{"formula": "amorphous SiO2 with 4.1 OH per nm²", "case": "band of the bend of OH bonded to Si (the lower in wavenumber of 2 such; 2 modes per cell) at the reacting site after the step O-H* + SiMe3(NEt2) → O-SiMe2(NEt2)* + CH4, 1.5 nm² cell", "xc": "r2SCAN+rVV10", "remark": "such values missed their lab check in r2SCAN+rVV10; one small patch, and a learned potential made the glass; the product may have lower forms", "ω_harm (intensity-weighted mean) [cm-1]": 1077}